DFT results

r2SCAN+SOC gives valence-band holes in CaHf(PO4)2 (C2/m, No. 12) a Seebeck coefficient at 900 K (doping 1e+18 per cm³) of 823 μV/K, a Seebeck coefficient at 900 K (doping 1e+19 per cm³) of 624 μV/K, a Seebeck coefficient at 900 K (doping 1e+20 per cm³) of 426 μV/K and a Seebeck coefficient at 900 K (doping 1e+21 per cm³) of 224 μV/K. HSE06+SOC predicts that holes in Na3AlF6 (Immm) has a Seebeck coefficient at 900 K (doping 1e+18 per cm³) of 898 μV/K, a Seebeck coefficient at 900 K (doping 1e+19 per cm³) of 699 μV/K, a Seebeck coefficient at 900 K (doping 1e+20 per cm³) of 501 μV/K and a Seebeck coefficient at 900 K (doping 1e+21 per cm³) of 302 μV/K. r2SCAN+SOC predicts that electrons as charge carriers in lead zirconium oxide (PbZrO3) (Cm, No. 8) has a Seebeck coefficient at 900 K (doping 1e+18 per cm³) of -534 μV/K, a Seebeck coefficient at 900 K (doping 1e+19 per cm³) of -337 μV/K and a Seebeck coefficient at 900 K (doping 1e+20 per cm³) of -159 μV/K. HSE06+SOC predicts that valence-band holes in lanthanum orthoarsenate (LaAsO4) (I4_1/a, No. 88) (remark: The holes are so heavy that they may hop rather than move in bands, which the calculation assumes) has a Seebeck coefficient at 900 K (doping 1e+18 per cm³) of 909 μV/K, a Seebeck coefficient at 900 K (doping 1e+19 per cm³) of 710 μV/K, a Seebeck coefficient at 900 K (doping 1e+20 per cm³) of 512 μV/K and a Seebeck coefficient at 900 K (doping 1e+21 per cm³) of 314 μV/K. HSE06+SOC predicts that valence-band holes in Li2Ta4O11 (R-3c, No. 167) has a Seebeck coefficient at 900 K (doping 1e+18 per cm³) of 801 μV/K, a Seebeck coefficient at 900 K (doping 1e+19 per cm³) of 603 μV/K, a Seebeck coefficient at 900 K (doping 1e+20 per cm³) of 406 μV/K and a Seebeck coefficient at 900 K (doping 1e+21 per cm³) of 221 μV/K. r2SCAN+SOC predicts that electrons as charge carriers in ordered Mg0.5Zn0.5Te0.5Se0.5 (R3m, No. 160) has a Seebeck coefficient at 900 K (doping 1e+18 per cm³) of -445 μV/K, a Seebeck coefficient at 900 K (doping 1e+19 per cm³) of -262 μV/K and a Seebeck coefficient at 900 K (doping 1e+20 per cm³) of -158 μV/K. HSE06+SOC gives electrons as charge carriers in Al2WO6 (P4_2/mnm, No. 136) a Seebeck coefficient at 900 K (doping 1e+18 per cm³) of -655 μV/K, a Seebeck coefficient at 900 K (doping 1e+19 per cm³) of -457 μV/K, a Seebeck coefficient at 900 K (doping 1e+20 per cm³) of -263 μV/K and a Seebeck coefficient at 900 K (doping 1e+21 per cm³) of -100 μV/K. HSE06+SOC predicts that electrons as charge carriers in Pb3Zn3(TeO6)(PO4)2 (P321, No. 150) has a Seebeck coefficient at 900 K (doping 1e+18 per cm³) of -562 μV/K, a Seebeck coefficient at 900 K (doping 1e+19 per cm³) of -365 μV/K, a Seebeck coefficient at 900 K (doping 1e+20 per cm³) of -178 μV/K and a Seebeck coefficient at 900 K (doping 1e+21 per cm³) of -41 μV/K.